XeN2O4F2 (space group P-1) by r2SCAN+D3(BJ) → polycrystalline shear modulus in the Voigt-Reuss-Hill approximation 7.02 GPa, aggregate Young's modulus Y (VRH) 17.41 GPa, Poisson's ratio (Hill) 0.240
Y2FeCo3 (space group R-3m) by PET-OMat-S (machine-learned potential) → polycrystalline shear modulus in the Voigt-Reuss-Hill approximation 31.01 GPa, aggregate Young's modulus Y (VRH) 84.27 GPa, C11 139.1 GPa, C12 78.28 GPa, C13 79.85 GPa, C33 141.7 GPa